First-principles data

| Formula | Space group | Case | Functional | Remark | Result |
|---|---|---|---|---|---|
| AlN (wurtzite), Sc content 50% of all cation sites, Sc in alternate (0001) layers only | - | stress: 0, cell: Al₂₄Sc₂₄N₄₈, polarization switching: homogeneous, path: via layered hexagonal | DFT (PBEsol) | - | spontaneous polarization P_s (half the switched charge along c) 103.4 μC/cm² |
| pristine Mo(110) | - | Cl atom (bonded to 3 Mo of the surface; one of 2 alike) of the adsorbed product of the step MoO2Cl* → MoO2* + Cl* (earlier: MoO2Cl2 dissociates at its bond to Cl), surface coverage 0.89 nm⁻² | PBEsol ΔSCF on r2SCAN+rVV10 geometries | not checked against measurements; the product may have lower forms | Cl 2p3/2 binding energy shift relative to Cl bonded to Mo in gas-phase MoO₂Cl₂ (work function of the adsorbate-free surface added) -2.35 eV |
| one In atom on free-standing monolayer 1H-MoTe2 with one Mo vacancy | - | where it lands, in a periodic sheet of 62 atoms | HSE06+rVV10 on r2SCAN+rVV10 geometries | - | E_HOMO − E_vac (atom side) -4.90 eV; energy of the lowest unoccupied state referenced to the atom-side vacuum level -4.24 eV |
| amorphous SiOCN with 11 at.% H (Si₄₀O₄₀N₁₈C₁₀H₁₄ model) | - | one NH3 molecule, static structure, most stable location in one simulation box, center-to-nearest-atom distance in undisturbed glass: 2.33 Å, shortest contact: N···Si 2.01 Å | r2SCAN+rVV10 | the glass is a bond-switching model | Bader charge q_mol of the molecule 0.06 e; longest molecular bond length 1.025 Å; maximum displacement d_max of any glass atom 0.26 Å; glass strain energy 1.06 eV |
| pristine Ru(0001) | - | C atom (in C4H4S; bonded to H and 2 C, and to Ru of the surface; one of 2 alike) of reacted thiophene (rearranged), surface coverage 0.99 nm⁻² | r2SCAN ΔSCF on r2SCAN+rVV10 geometries | its lab check passed, but had no case like this; other products may be lower | Fermi-referenced C 1s XPS binding energy calibrated to a single measured peak 284.11 eV |
| an isolated pair of neutral H and Ni atoms | - | lowest electronic state found, relative to the separate atoms | scalar-relativistic ωB97M-V | not checked against measurements | V(r = 0.25 Å) 396.6 eV; V(r = 0.3 Å) 255.5 eV; V(r = 0.35 Å) 169.4 eV; V(r = 0.4 Å) 115.3 eV; V(r = 0.45 Å) 80.37 eV; V(r = 0.5 Å) 57.15 eV |
| an O vacancy near the interface of amorphous HfO2 on amorphous SiO2 | - | 1.2 Å into the amorphous HfO2 from interface 1, total charge 0, reaction: the O vacancy + H2 → 2 H on its cations | r2SCAN+rVV10 + transition-state theory with a kT/h prefactor | one path at one site in one model; the H2 is bound to the site; not checked against measurements | log10(k_reverse [s⁻¹]) at 125 °C, incl. ZPE -9.9; log10(k_reverse [s⁻¹]) at 400 °C, incl. ZPE -0.4 |
| Sn-substituted HfO₂ (monoclinic, P21/c) with a Sn cation fraction of 25% | - | σ = 0, single SQS configuration, Hf₂₄Sn₈O₆₄ | r2SCAN+rVV10 | not checked against measurements | average high-frequency dielectric constant ε_∞ 4.50 |
| W_Ga + H near the interface of amorphous SiO₂ on amorphous InGaZnO₄ | - | within non-crystalline InGaZnO₄, 2.7 Å from interface no. 1 | r2SCAN meta-GGA | one site in one model; the passivant doesn't stay bonded at the defect; its depth differs with its charge; this method missed its lab check | bond length O-H (q = +4) 0.981 Å; harmonic O-H bond-stretching frequency, q = +4 3399 cm-1; anharmonic O-H stretch vibration wavenumber, q = +4 3111 cm-1; harmonic O-D stretch wavenumber at charge state +4 2475 cm-1; anharmonic O–D stretching-mode wavenumber (q = +4) 2323 cm-1 |
| amorphous HfO2 between TiN(001) electrodes with 5.2 more O per nm² | - | N atom (bonded to 1 N at 1.38 Å and 3 Ti at 2.10 to 2.25 Å; bonded to the added N; in the electrode's outer plane) at interstitial N (1.2 Å outside the electrode's outer plane) in a stack | LAK ΔSCF on r2SCAN geometries | atoms' shifts narrowly missed their lab check; one small model of the interface; the stack has a lower, rebuilt form; includes a wider rearrangement of the stack | XPS binding energy of N 1s with respect to the Fermi level, calibrated to a single experimental line 397.75 eV; ΔE_B(N 1s) relative to the electrode-interior average without the defect 0.51 eV |
| solid Hf(C17H33N2Si2)(Me) (C17H33N2Si2 has SMILES CC(C)(C)[N-][Si](C)(C)c1cc[c-]([Si](C)(C)[N-]C(C)(C)C)c1) | - | molecular crystal, space group P21/c, 4 formula units per primitive cell, hypothetical packing copied from the Zr analogue | PBE0-D4//rev-vdW-DF2 | the same calculation in rev-vdW-DF2 missed its lab check on differences between like compounds | electronic sublimation energy (no vibrational corrections) 103.1 kJ/mol; molar enthalpy of sublimation at T = 298 K, taken as the electronic sublimation energy minus 2RT 98.2 kJ/mol; D4 dispersion contribution to the static sublimation energy 122.2 kJ/mol |
| gaseous PbH4 | - | name: lead tetrahydride | ωB97M-V//ωB97X-D3(BJ) | - | energy change of the cation on relaxation from the neutral geometry (cation consists of weakly bound fragments) -2.97 eV |
| Si(001)–HfSiO₄ interface | - | O atom (bonded to 2 Si at 1.64 Å with an angle of 144°; 4.1 Å from the defect's centre; 0.1 Å into the Si from the interface) at a Si dangling bond (backed by three Si) (charge 0; spin moment 1 μB; 0.6 Å into the Si from the interface) in a stack | PBEsol ΔSCF on HSE06 geometries | atoms' shifts narrowly missed their lab check; one small model of the interface; the mean of any spin-split line; includes this model's interface dipole | O 1s core-electron binding energy shift (ΔCEBE), zeroed at the interior average of the amorphous HfSiO₄ film without the defect -0.35 eV |
| gas-phase dissociative electron attachment e⁻ + BMe2(OEt) → BMe(OEt) + CH3⁻ | - | - | ωB97M-V//ωB97X-D3(BJ) | not checked against measurements | 0 K thermochemical limit for the reaction 4.39 eV |
| the gas-phase reaction ZrCp2Br2 → ZrCp2Br + Br | - | - | a collision-limit estimate on ωB97M(2)//PBE0-D3(BJ) | not checked against measurements | log10 of an upper bound on the high-pressure rate constant in s⁻¹ at 200 °C -23.0; log10 of an upper bound on the high-pressure rate constant in s⁻¹ at 300 °C -16.0; log10 of an upper bound on the high-pressure rate constant in s⁻¹ at 400 °C -11.1 |
| diamond cubic Si | Fd-3m | Pt on Si's site next to interstitial H, charge 0, Cs symmetry, local vibrational mode: the 2nd highest of 3, a bend or wag of H across its bond to Pt | r2SCAN meta-GGA | - | proportion of the vibrational mode's kinetic energy localised on the hydrogen of the defect 0.86; squared amplitude of the normalized mass-weighted eigenvector on a Si atom close to the defect 0.06; displacement angle θ relative to ⟨111⟩ (defect H) 18 deg |
| the gas-phase dissociation HfCl2(OH) → HfCl(OH) + Cl | - | - | PBE0-D3(BJ)//ωB97X-D3(BJ) | not checked against measurements; the spin-orbit correction may lower a closed shell slightly too much | BDE(0 K) 5.31 eV |
| hydroxyl-covered monoclinic HfO₂(001) with a bridging OH density of 7.6 × 10¹⁴ cm⁻² | - | surface Hf atom (bonded to 6 O, and to O of the adsorbate; 1.1 Å below the adsorbate-free surface's top heavy atom) beside the adsorbed product of the step O-Hf(NEtMe)3* + H2O → O-Hf(NEtMe)2(OH)* + HNEtMe (earlier: Hf(NEtMe)4 binds at O-H and loses NEtMe as HNEtMe), surface coverage 0.95 nm⁻² | PBEsol ΔSCF on r2SCAN+rVV10 geometries | its lab check passed, but had no case like this; the product may have lower forms; less sure for a transition metal in a compound | Hf 4f7/2 binding energy shift relative to the substrate peak -0.10 eV |
| amorphous indium gallium zinc oxide with an atomic ratio of In:Ga:Zn = 4:1:1 | - | O atom (bonded to 2 In, 1 Ga and 1 Zn; 3.50 Å from the defect) at interstitial H (charge -1; as a hydroxyl; nearest metals In at 2.5 Å, Zn at 2.6 Å, In at 2.7 Å, In at 2.7 Å and In at 3.0 Å) | HSE06 on r2SCAN geometries | such values missed their lab check; a learned potential made the glass; it may ionize in a larger cell; metals trap two of the electrons, and in HSE06 such forms are almost never as stable as charge +1 | ¹⁷O NMR quadrupolar coupling parameter C_Q -2.25 MHz |
| the bcc Ta(110) / hcp Ru(0001) junction | - | the lowest in energy of 3 small samples, listed from the bottom up, matched at 9:11 surface cells, strained by up to 0.1%, each crystal's close-packed rows turned from the last one's by 5°, with about 50% of the atoms exchanged at random between the two interfacial planes | RPBE | the same calculation in r2SCAN missed its lab check; the mixing is imposed, and needn't be stable | work of adhesion per unit area for Ru atop Ta, including the energy of reversing the intermixing 5.05 J m⁻² |
| AlN (wurtzite), Yb content 33.3% of cation sites | - | stress-free, single Al₃₂Yb₁₆N₄₈ special quasirandom structure, lowest-barrier path found without constraints for polarization reversal in 48 formula units | DFT-LDA | not checked against measurements | barrier height for polarization switching 48.6 meV per formula unit |
| alpha-cristobalite SiO₂ (101) surface, single silanol coverage 4.9 /nm² | - | reaction O-GaMe2* → O-Ga(CH2)* + CH4 (hydrogen transfer between ligands; following O-H* + GaMe3 → O-GaMe2* + CH4; the grafted Ga is bonded to one O and one OH of the surface), 1.63 nm² surface cell | rev-vdW-DF2//r2SCAN+rVV10 | not checked against measurements; other bonds change too | reaction energy to the separated products -0.31 eV; reaction energy with products still adsorbed -0.44 eV; energy needed to release the adsorbed product into the gas phase 0.13 eV |
| β-Si3N4(0001) with 6.0 OH and 6.0 NH per nm² | - | reaction O-H* + HfI4 → O-HfI3* + HI, 1.50 nm² cell | ωB97M-V//r2SCAN+rVV10 | not checked against measurements; the slab has a lower form | ΔE, separated reactants → adsorbed products -0.99 eV; reaction energy between isolated reactants and isolated products -0.54 eV; energy cost of desorbing the volatile by-product 0.45 eV |
| thermal ALD of IrAl on Al/Ir-terminated IrAl(110) from Ir(C2H4)2Cp, then Al(CH3)2Cl, then H2 | - | doses: 10 Pa for 2 s then 100 Pa for 10 s then 100 Pa for 10 s, with 5 s purges | a mean-field microkinetic model on r2SCAN+rVV10//rev-vdW-DF2 (worse than guessing on published processes) | this model missed its lab check; the model has no sink for the precursor's carbon, so any that stays limits growth; no sign that the precursor is stable | T_max of the ALD window (temperature scan from 50 to 400 °C) 400 °C |